Q: What does r2SCAN+D4 give for V_As (q = 0) in InGa3P3As [Amm2] (32 atoms per supercell, pure elements as reference)?
A: The energy of formation is 3.9 eV.

Q: What does DFT-PBEsol give for Cu_Ni (q = 0) in PdNiCu [I4mm] (27 atoms per supercell, pure elements as reference)?
A: The energy of formation is -0.3 eV.

Task: estimate the SCAN+rVV10 result for Ga_P (q = 0) (site 2 of 2) in InGa3P2Sb2 [R3m] (32 atoms per supercell, pure elements as reference) (remark: doubtful: it includes the strain energy of another functional's geometry).
Answer: energy of formation 1.4 eV

Q: What does DFT-PBEsol give for V_Y (q = 0) in Y3NiZn2Al3 [P-62m] (27 atoms per supercell, pure elements as reference)?
A: The energy of formation is 3.5 eV.